crystal & symmetry & case & functional & result \\
\hline
TiNiAl2 & I4/mmm, #139 & uniaxially strained by +4.5% along [001], zero transverse strain & DFT-PBE & average DOS within approximately ±0.2 eV of the Fermi level 0.979 states/eV per atom; mean magnitude of the group velocity on the Fermi surface 2.305 10⁵ m/s; spin polarisation in the vicinity of the Fermi level 15.92 %; maximum local spin moment 0.785 μB; strain energy per atom 9.703 meV/atom; stress along the uniaxial loading direction (positive for tension) 4.734 GPa \\
Hf4TiN5 & R-3m & - & TPSS & average DOS within approximately ±0.2 eV of the Fermi level 0.323 states/eV per atom \\
L12 NbRu3 & Pm-3m, #221 & - & DFT-r2SCAN & average DOS within approximately ±0.2 eV of the Fermi level 1.051 states/eV per atom; mean magnitude of the group velocity on the Fermi surface 5.157 10⁵ m/s \\
Zr2Ti2NbN5 & C2/m, #12 & (001) in-plane biaxial strain of -3% & DFT (LDA) & average DOS within approximately ±0.2 eV of the Fermi level 0.378 states/eV per atom \\